Calculated properties

Within r²SCAN, a neutral Co vacancy defect in YTaCo₄B₄ (space group P4/mmm, No. 123) (40 atoms per supercell) is found to have an electronic density of states near the Fermi level (within about 0.4 eV) of 0.503 states/eV per atom. The (001) facet of YCuS₂ (space group P2₁2₁2₁, No. 19) (12.4 Å thick) was studied in r²SCAN, where its electron affinity χ equals 4.23 eV. Within LDA, As at the Te position (site 1 of 3) in ordered GaTe₀.₃₇₅Se₀.₅S₀.₁₂₅ (space group P1, No. 1) (1 of 6 replaced) (remark: doubtful) is found to have a total spin magnetic moment of the cell of 0.000 μ_B and a maximum local spin moment of 0.000 μ_B. Within HSE, NaPoSe2 (space group I41/amd) (remark: doubtful: it includes the strain energy of another functional's geometry) is found to have an E_f of -0.54 eV atom⁻¹.